Computed values

HSE06 on r2SCAN geometries run on amorphous In-Ga oxide (In:Ga = 2:1), O atom (bonded to 3 In; to 4 In without the defect; 2.51 Å from the defect) at an O vacancy holding one H (charge -1; as H on metal; the missing O was bonded to 2 In and 1 Ga; nearest metals Ga at 1.8 Å, In at 2.0 Å, In at 2.4 Å, In at 3.4 Å and In at 3.5 Å) (remark: such values missed their lab check; a learned potential made the glass; it may ionize in a larger cell; metals trap two of the electrons, and in HSE06 such forms are almost never as stable as charge +1; includes a lasting rearrangement of the glass) finished: ¹⁷O C_Q = 5.46 MHz
r2SCAN + T-matrix and Boltzmann transport run on zinc-blende indium monoarsenide, Mn incorporated on the In sublattice, 1 × 10^20 defects per cm^3, each with charge -1 and 5 unpaired electrons, no phonon scattering by free carriers (remark: this method missed its lab check on dopants that give free carriers; the defect's scattering is probably a little low; leaves out scattering by the defect's spin or reorientation; the change in the bonds probably reaches beyond the atoms calculated; the host's gap nearly or wholly closes in this functional) finished: phonon thermal conductivity at 300 K with mean free paths limited to 20 nm by boundary scattering = 2.98 W/m·K, phonon thermal conductivity at 300 K with mean free paths limited to 100 nm by boundary scattering = 6.21 W/m·K, phonon thermal conductivity at 300 K with mean free paths limited to 1000 nm by boundary scattering = 12.1 W/m·K
BEEF-vdW on rescaled rev-vdW-DF2 geometries run on substitutional H at the Zr site 4.6 Å below the Si-terminated ZrSi₂(021) surface, axes c < a < b, H sits at the side of the vacancy, whose formation is included (remark: the same calculation in rev-vdW-DF2 missed its lab check on pure metals) finished: energy to substitute H for Zr, with H from ½ H₂(g) and Zr returned to Zr(s) = 4.65 eV
r2SCAN ΔSCF on r2SCAN+rVV10 geometries run on β-Si3N4(10-10) with 4.5 NH2 and 4.5 NH per nm², surface N atom (bonded to 2 H and Si, and to Al of the adsorbate; donating 2 H bonds to N; 0.1 Å above the adsorbate-free surface's top heavy atom) beside intact adsorbed AlMe3, coverage 0.76 per nm² (remark: its lab check passed, but had no case like this) finished: EB(N 1s) (adsorbate-free surface E_vac = 0, calibrated to one experimental line) = 402.79 eV, XPS chemical shift of N 1s from the substrate component = 1.44 eV, N 1s BE shift from the substrate line (initial-state part only) = 0.78 eV, final-state relaxation term in BE(N 1s) − BE(substrate N 1s) = 0.66 eV
transition-state theory on RPBE//r2SCAN+rVV10 run on clean Ge(001)-(2×1) surface, reaction NH3(g) → NH2* + H* (dissociative adsorption; NH2 goes to the Ge atom and H to the Sn atom) at the two atoms of one dimer (bare Ge and bare Sn), cell cross-section 2.56 nm² parallel to the surface (remark: r2SCAN+rVV10 missed its lab check on barriers) finished: log10(rate/s⁻¹) per free site from the gas at 1 Torr, 300 °C = -7.2, log10(rate/s⁻¹) per free site from the gas at 1 Torr, 400 °C = -5.8, log10(rate/s⁻¹) per free site from the gas at 1 Torr, 500 °C = -4.7, common logarithm of the rate constant in s⁻¹ for the adsorbed reactant to cross the barrier at 300 °C = -1.7, common logarithm of the rate constant in s⁻¹ for the adsorbed reactant to cross the barrier at 400 °C = 0.5, common logarithm of the rate constant in s⁻¹ for the adsorbed reactant to cross the barrier at 500 °C = 2.0
HSE06 hybrid DFT run on bixbyite scandium sesquioxide, diffusion of interstitial Cu, path: the lowest for long-range travel, charge +2 (remark: a rival form or path lies close; the supercell may bias an open shell's anisotropy; not checked against measurements) finished: dE_m/dε for in-plane biaxial strain, (001) plane (ε > 0 in tension, min. over orientations) = -96 meV/%, biaxial strain sensitivity of the activation energy for migration, (001) plane, tension positive, signed maximum over orientations = 30 meV/%, lower limit over orientations of the slope of hopping barrier versus tensile strain, uniaxial loading along [110] = -87 meV/%, maximum strain derivative of the migration barrier over orientations, uniaxial stress along [110] (tensile strain positive) = 59 meV/%
rev-vdW-DF2 run on surface reaction CH₂CCHC(CH)O_ads → CH₂CCHCO_ads + CH_ads at the Al/Ru-terminated (110) surface of RuAl (remark: not checked against measurements) finished: reaction energy at infinite separation of the adsorbed species = -0.32 eV
HSE06 hybrid DFT run on As-site O near the Al₂O₃/In₀.₅Ga₀.₅As(001) interface with arsenic-terminated In₀.₅Ga₀.₅As, 9.4 Å into the In0.5Ga0.5As from interface 2, the lower As-terminated (001) face of In0.5Ga0.5As against Al2O3, at a site bonded to 2 Ga + 2 In (remark: one site in one model; one charge is only metastable; this method missed its lab check) finished: (+1/0) charge transition level above the VBM of In₀.₅Ga₀.₅As = 0.87 eV, (+1/0) charge transition level below the CBM of In₀.₅Ga₀.₅As = -0.35 eV, +1/0 trap level above the valence band edge of amorphous Al₂O₃ = 4.46 eV, energy from the +1/0 transition level up to the amorphous Al₂O₃ CBM = 0.98 eV, (+1/-1) charge transition level above the VBM of In₀.₅Ga₀.₅As = 0.72 eV, (+1/-1) charge transition level below the CBM of In₀.₅Ga₀.₅As = -0.20 eV